DFT results

crystal & symmetry & case & method & remark & result \\
\hline
α-cristobalite SiO$_{2}$(101) with 4.9 single Si-OH groups per nm² & - & reaction O-Ni(acac)* + N2H4 → O-Ni(NHNH2)* + Hacac (co-reactant's ligand exchange; following O-H* + Ni(acac)2 → O-Ni(acac)* + Hacac; the grafted Ni is bonded to one O and one OH of the surface), cell cross-section 1.63 nm² parallel to the surface & HSE06-D3(BJ)//r2SCAN+rVV10 & r2SCAN+rVV10 missed its lab check on barriers; a spin crossing wasn't calculated & activation barrier (from the adsorbed state) 1.20 eV; transition-state energy (relative to the separated reactants) 0.26 eV; reverse barrier (largest rise from a minimum to a saddle) 0.00 eV; overall barrier (largest rise from any state to a later one, desorption included) 2.51 eV \\
amorphous In-Ga-Zn-O (In:Ga:Zn = 1:3:2) & - & O atom (bonded to 1 Ga and 3 Zn; 2.69 Å from the defect) at interstitial H (charge -1; as a hydroxyl; nearest metals Ga at 2.5 Å, Zn at 2.5 Å, Zn at 2.6 Å, Ga at 2.7 Å and In at 2.9 Å) & r2SCAN meta-GGA & not checked against measurements; a learned potential made the glass; metals trap two of the electrons, and in HSE06 such forms are almost never as stable as charge +1; includes a lasting rearrangement of the glass; without the cell's charged background, about 0.2 eV higher per unit of positive charge; with the core hole its sign may differ & initial-state O 1s binding-energy shift (relative to its element's mean in the defect-free film) -0.67 eV; initial-state O 1s binding-energy shift (relative to the same atom without the defect) -0.31 eV \\
nitrogen loss from adsorbed N$_{2}$O (N$_{2}$O* → NO* + N*) on the Ir(111) slab carrying 1.9 preadsorbed C5H4Me groups per nm² & - & 1.61 nm² of surface per periodic cell & optB88-vdW//rev-vdW-DF2 & the same calculation in rev-vdW-DF2 missed its lab check on clean surfaces' barriers; the barrier may be too high, as the path starts above the reactants' lowest state; the clean surface's cell may differ in width & energy of the transition state less that on the clean surface, both relative to the gas -0.04 eV \\
reaction MoH2Cp2* → MoHCp2* + H* on Mo(110) precovered with 1.1 (Cp) per nm² & - & 1.75 nm² of surface per periodic cell & RPBE//rev-vdW-DF2 & - & energy of the transition state less that on the clean surface, both relative to the gas 0.51 eV \\
Rh(CH2CHCHCH2)Cp adsorbed on Rh(111) precovered with 10.2 O per nm² & - & 1.57 nm² of surface per periodic cell & rev-vdW-DF2 & - & shortest bond from adsorbate Rh to surface Rh 2.77 Å; shortest bond from adsorbate C to surface Rh 2.16 Å; longest Rh-C bond length within the adsorbate 2.48 Å; longest C-C bond length within the adsorbate 1.48 Å; Rh-H bond length within the adsorbate 1.83 Å; C-H bond length within the adsorbate 1.15 Å \\
wurtzite AlN & P63mc & Hf on Al's site next to O on N's site, charge -1, spin 1/2, about Cs symmetry, nucleus: Hf with 1 O at 2.08 Å and 4 N at 2.09 to 2.84 Å, part of the defect and with the most spin & PBEsol on HSE06 geometries & hardly checked against measurements for such a metal; the orbital term is left out, and may be large; the isotropic part lacks core polarization & isotropic ¹⁷⁷Hf hyperfine coupling a 9.34 MHz; axial ¹⁷⁷Hf hyperfine coupling b (A∥ = a + 2b) -11.4 MHz \\
elementary step Co(CO)$_{3}$(NO)* → Co(CO)$_{3}$* + NO* on CoSi(100) (Co/Si termination) precovered with 4.3 I per nm² & - & 1.17 nm² of surface per periodic cell & harmonic transition-state theory on rev-vdW-DF2 & this method missed its lab check on clean surfaces' barriers; the surface itself rearranges; an adsorbed state may be short-lived; may be too fast, as any rise to the separated fragments isn't counted & log10 of the forward rate constant in s⁻¹ (200 °C) 7.6; log10 of the forward rate constant in s⁻¹ (300 °C) 8.7; log10 of the forward rate constant in s⁻¹ (400 °C) 9.4 \\
non-crystalline In-Zn oxide of metal composition In:Zn = 1:2 & - & In atom (bonded to 6 O; 2.61 Å from the defect) at interstitial H (charge +1; as a hydroxyl; nearest metals Zn at 2.3 Å, In at 2.5 Å, In at 2.6 Å, In at 2.8 Å and In at 2.9 Å) & HSE06 on r2SCAN geometries & such values missed their lab check, which had only other elements; a learned potential made the glass & quadrupole coupling C_Q of ¹¹⁵In 79 MHz \\
reaction Pt(acac)2(g) + 3/4 CH3CH2OH(g) → Pt(s) + 7/4 Hacac(g) + 3/4 CH3CHO(g) + 3/8 C2H4(g) + 1/2 CO(g) & - & Hacac: acetylacetone (enol), acac: acetylacetonate & optB88-vdW//rev-vdW-DF2 & this method missed its lab check, putting depositions too far uphill & electronic reaction energy 0.05 eV; reaction free energy with each gas at 1 bar (200 °C) -1.53 eV; reaction free energy with each gas at 1 bar (300 °C) -1.81 eV; reaction free energy with each gas at 1 bar (400 °C) -2.09 eV \\
non-crystalline In-Ga oxide of metal composition In:Ga = 1:1 & - & In atom (bonded to 5 O at 2.03 to 2.23 Å), quenched, defect-free, sample ID 5 & r2SCAN with semicore states & such values missed their lab check, which had only other elements; a learned potential made the glass & quadrupole coupling C_Q of ¹¹⁵In -134 MHz \\
non-crystalline In-Zn oxide of metal composition In:Zn = 1:1 & - & Zn atom (neighbours O at 1.82, 1.90 and 1.93 Å; nearest metal In at 3.02 Å; 2.03 Å from the defect) at an O vacancy (charge +2; the missing O was bonded to 1 In and 2 Zn; nearest metals Zn at 2.0 Å, In at 2.1 Å, Zn at 2.4 Å, Zn at 3.4 Å and Zn at 3.4 Å) & HSE06 on r2SCAN geometries & such values missed their lab check; a learned potential made the glass; includes a lasting rearrangement of the glass & quadrupole coupling C_Q of ⁶⁷Zn 56.1 MHz; field-gradient asymmetry η 0.54 \\
Si–O bond cleavage in the low-k organosilicate cluster model Si(OSiH$_{3}$)(CH$_{3}$)$_{2}$–OSiH$_{3}$ by F⁻ with NH$_{4}$⁺ in aqueous solution & - & reactants plus 3 explicit H2O, preformed etchant complex conc. 1 M, associative mechanism & LC-ωPBE-D3(BJ)/SMD//B3LYP-D4 & this method missed its lab check & Gibbs energy barrier at 25 °C (largest rise from the reactants or any minimum reached first) 84.7 kJ/mol; log10 of the Eyring rate per bond in s⁻¹ (25 °C, 1 mol/L of preassociated etchant) -2.1 \\
the reaction Zr(CH3O)(MeCp)2(CH3)* → Zr(cyclo[C(CH2)CHCHCHCH])(CH3O)(MeCp)(CH3)* + H* on Si-terminated ZrSi2(021) (axes c < a < b) & - & - & harmonic transition-state theory on RPBE//rev-vdW-DF2 & - & log10 of the forward rate constant in s⁻¹ (200 °C) -4.1; log10 of the forward rate constant in s⁻¹ (300 °C) -1.2; log10 of the forward rate constant in s⁻¹ (400 °C) 0.9; log10 of the backward rate constant in s⁻¹ (300 °C, per site at unit coverages) -3.8; log10 of the reaction probability per collision from the gas (300 °C) -21.8 \\
ZrO$_{2}$ in the tetragonal P42/nmc structure with Gd replacing 12.5% of the cations and F replacing 6.25% of the anions & - & relaxed lattice parameters and positions (zero stress), one Zr$_{28}$Gd$_{4}$O$_{60}$F$_{4}$ SQS, no configurational averaging & DFT (PBEsol) & the same calculation in r2SCAN+rVV10 missed its lab check & energy relative to the polar Pca21 phase 8.9 meV per formula unit \\
splitting of Ir(PF$_{3}$)* into Ir* and PF$_{3}$* on Si-terminated IrSi(011), indexed with b < a < c, precovered by 16.5 Si per square nanometre & - & 1.57 nm² of surface per periodic cell & rev-vdW-DF2 & this method missed its lab check on clean surfaces' barriers; the surface itself rearranges; only an estimate, as no saddle converged & reverse activation barrier from the separately adsorbed products 0.40 eV \\
4H-silicon carbide & - & Sc$_{\mathrm{Si}}$-P$_{\mathrm{Si}}$ pair, 4H polytype, charge +1, spin 1/2, on the quasi-cubic site of Si and the quasi-cubic site of Si, about C1 symmetry, nucleus: Si with 4 C at 1.86 to 1.88 Å, 1.86 Å from the atom with the most spin & PBEsol on HSE06 geometries & the isotropic part lacks core polarization & isotropic ²⁹Si hyperfine coupling a 14.2 MHz; axial ²⁹Si hyperfine coupling b (A∥ = a + 2b) -1.28 MHz \\
monoclinic HfO2 & P21/c & S on O's site next to W on Hf's site, charge +1, spin 1/2, on the O site with 4 Hf at a mean 2.20 Å, about C1 symmetry, nucleus: Hf with 7 O at 2.03 to 2.24 Å, 3.23 Å from the atom with the most spin & PBEsol on HSE06 geometries & - & net spin on the atom (in its Voronoi cell) 0.001 electrons \\
La-substituted polar orthorhombic HfO$_{2}$ with La on 6.25% of cation sites and 1.56% of the O sites vacant to compensate it & - & (111)-oriented film at 0% epitaxial strain, biaxial, one Hf$_{30}$La$_{2}$O$_{63}$ special quasirandom structure, uniform switching in which polar layers become spacers and vice versa & HSE06 on r2SCAN+rVV10 geometries & not checked against measurements; another path to the same state is lower & switching barrier 64.7 meV per formula unit \\
elementary step Si$_{3}$H$_{8}$(ads) + Cl(ads) → SiH$_{3}$SiH$_{2}$SiH$_{2}$(ads) + HCl(ads) on NiSi(010) (Ni/Si termination, axes b < a < c) & - & - & harmonic transition-state theory on r2SCAN+rVV10//rev-vdW-DF2 & the same calculation in rev-vdW-DF2 missed its lab check on barriers; an adsorbate has partly split & log10 of the backward rate constant in s⁻¹ (300 °C, per site at unit coverages) 6.2 \\
isolated F atom on unsupported monolayer WSe$_{2}$ (1H phase) with one upper-surface Se vacancy & - & - & rev-vdW-DF2 on r2SCAN+rVV10 geometries & r2SCAN+rVV10 missed the one such barrier measured; bonds of the sheet break open; partly strain, at r2SCAN+rVV10's lattice constant & energy relative to the free atom (at the transition state for passing through) 0.48 eV; energy relative to ½ F2 (at the transition state for passing through) 1.65 eV; energy relative to an adatom on the pristine sheet (at the transition state for passing through) 2.42 eV \\
the reaction Al(CH3CH(CH2)CH3)2(Me-amd)* → Al(CH3CH(CH2)CH3)(Me-amd)* + CH3CH(CH2)CH3* on Al/Cu-terminated θ-CuAl2(101) & - & Me-amd: N,N'-dimethylacetamidinate & harmonic transition-state theory on RPBE//rev-vdW-DF2 & - & log10 of the backward rate constant in s⁻¹ (300 °C, per site at unit coverages) 3.1; log10 of the reaction probability per collision from the gas (300 °C) -13.8 \\
adsorbate-free Si(100) with tilted dimers in a p(2×2) arrangement & - & band of the skeletal bend at CH bonded to two C and Hf (mixed with the bend of CH bonded to two C and Hf; skeletal bend at Hf bonded to five C, two N and two Si; the higher in wavenumber of 2 such; one mode per cell) at the reacting site after the step HfCp(NMe2)3 → Hf(C5H5)(NMe2)2* + NMe2*, cell covering 1.2 square nanometres & r2SCAN+rVV10 & the product may have lower forms & harmonic wavenumber 860 cm-1 \\
(2×1)-reconstructed Si$_{0.5}$Ge$_{0.5}$(100) with each dimer atom capped by a single H & - & Ga atom (in C2H6Ga; bonded to 2 C, and to Si of the surface) of the adsorbed product of the step Si-H* + GaMe3 → Si-GaMe2* + CH4, 0.82 nm⁻² coverage & r2SCAN on r2SCAN+rVV10 geometries & one random arrangement of the alloy; the product may have lower forms & Bader charge of Ga (ground state) 0.96 e; Bader charge of Ga (with the core hole, counting its charge) 0.86 e; adsorbate's gain of Bader electrons with the core hole (which overstates the charge transfer) 0.75 \\
zinc blende gallium monoarsenide & - & Tc at the Ga position, lowest formation energy configuration for each q & DD-r2SCAN & - & transition level above valence band (+1/0) 0.19 eV; pressure coefficient of the transition level's height above the valence band (+1/0) -16 meV/GPa; pressure coefficient of the transition level's depth below the conduction band (+1/0) 129 meV/GPa \\